| compound | space group | theory | average volume per atom [Å^3/atom] |
|---|---|---|---|
| orthorhombic In₅Mg₃Ru₂ | #63 | r2SCAN | 21.9 |